First-principles data

Sr2PbSnO (P4/mmm); r²SCAN (remark: doubtful: the cell and its end members may not have kept one structure); energy of mixing from Sr3SnO and Pb3SnO in the Pm-3m structure -77.89 meV/atom